DFT results

hybrid DFT (HSE06) run on rhombohedral Cd3GeI8 (R-3m) finished: theoretical E_gap = 2.46 eV